DFT results

| Crystal | Symmetry | Case | Theory | Remark | Result |
|---|---|---|---|---|---|
| CaAl₂Si₂ | No. 164 | gap: HSE06, wavelength: 365, period: 100, width: 30, height: 150 | an index that was given by hand | a lower bound, with an index that was given by hand | ER of the wire-grid polarizer (WGP) at 365 nm 67.6 dB |
| ErScNb₂Ru₄ | No. 123 | - | Meep, on r²SCAN | - | ER of the wire-grid polarizer (WGP) at 365 nm 45.1 dB; WGP transmittance at 365 nm 61 % |
| Li4In7AlGe4Sb4 | R3m | - | Meep, on r²SCAN+rVV10 with the gap of HSE06 | - | ER of the wire-grid polarizer (WGP) at 365 nm 55.5 dB; WGP transmittance at 365 nm 58 % |
| RhSeBr | No. 160 | - | Meep, on r²SCAN with the gap of HSE06 | - | ER of the wire-grid polarizer (WGP) at 365 nm 35.0 dB; WGP transmittance at 365 nm 63 % |
| AgSi₂As₃ | No. 9 | - | Meep, on r²SCAN with the gap of HSE06 | - | ER of the wire-grid polarizer (WGP) at 365 nm 36.5 dB; WGP transmittance at 365 nm 61 % |
| Nb4Ni8Zn3Al | Pm-3m | - | Meep, on r²SCAN | - | ER of the wire-grid polarizer (WGP) at 365 nm 42.6 dB; WGP transmittance at 365 nm 63 % |
| W₂CuGaAl₄ | No. 25 | - | Meep, on r²SCAN | - | ER of the wire-grid polarizer (WGP) at 365 nm 54.4 dB; WGP transmittance at 365 nm 58 % |
| SrRhGa₄Si₂ | No. 123 | - | Meep, on r²SCAN | - | ER of the wire-grid polarizer (WGP) at 365 nm 33.3 dB; WGP transmittance at 365 nm 67 % |
| HfTa₃Ge₄As₃Se | No. 99 | - | Meep, on r²SCAN | - | ER of the wire-grid polarizer (WGP) at 365 nm 55.8 dB; WGP transmittance at 365 nm 59 % |
| ternary skutterudite Ge₃Ir₂Se₃ | No. 148 | - | Meep, on r²SCAN with the gap of HSE06 | - | ER of the wire-grid polarizer (WGP) at 365 nm 37.6 dB; WGP transmittance at 365 nm 51 % |
| SiAsSe3 | R-3 | - | Meep, on r²SCAN with the gap of HSE06 | - | ER of the wire-grid polarizer (WGP) at 365 nm 38.3 dB; WGP transmittance at 365 nm 60 % |
| Zr₂CoNiGeSb | No. 11 | - | Meep, on r²SCAN | - | ER of the wire-grid polarizer (WGP) at 365 nm 30.3 dB; WGP transmittance at 365 nm 65 % |